{"formula": "gaseous GeH3(NHtBu)⁺", "case": "doublet, cation of: (tert-butylamino)germane", "xc": "ωB97X-D3(BJ)", "centre-to-ligand Ge–H distance [angstrom]": 1.522, "interatomic distance d(Ge-N) [angstrom]": 1.946, "H-Ge-H bond angle (min.) [deg]": 115, "largest hydrogen–germanium–hydrogen bond angle [deg]": 116, "smallest H–Ge–N bond angle [deg]": 102, "maximum bond angle θ(H-Ge-N) [deg]": 103}
{"formula": "the aqueous cleavage of the Si-O bond of Si(NH2)2(OH)-OSiH3 (a cluster model of silicon oxynitride) by F⁻", "case": "3 further explicit waters, etchant at 1 mol/L, associative path", "xc": "DLPNO-CCSD(T)/CBS//B3LYP-D4 plus ωB97M-V/SMD solvation", "remark": "this method missed its lab check", "Gibbs free energy barrier at 25 °C (largest rise from the reactants or any preceding minimum) [kJ mol⁻¹]": 70.9, "log10 of the reaction rate per bond in 1/s from the Eyring equation at 25 °C with 1 M etchant": 0.4}
{"formula": "a vacancy of Hf in free-standing monolayer 1T-HfS2", "xc": "dielectric-dependent range-separated hybrid r²SCAN", "remark": "the same atoms are lower as another defect; one charge is never the lowest in HSE06 (negative U); such values missed their lab check", "trap level Et − Ev (2+/+) [eV]": 0.85, "trap depth Ec − Et (2+/+) [eV]": 2.21, "CTL (+2/+1) w.r.t. vacuum [eV]": -6.65}
{"formula": "wurtzite AlN", "sg": "P63mc", "case": "Mo on Al's site, charge +1, 2 unpaired electrons, no free-carrier scattering, 1e20 defects/cm³", "xc": "HSE06 (partly with r²SCAN force constants) + T-matrix and Boltzmann transport", "remark": "the same calculation in r2SCAN missed its lab check on dopants that give free carriers; the defect's scattering is probably a little low; leaves out scattering by the defect's spin or reorientation", "in-plane (⊥ c) lattice thermal conductivity at room temperature [W m-1 K-1]": 134, "c-axis lattice thermal conductivity κL at room temperature [W m-1 K-1]": 130}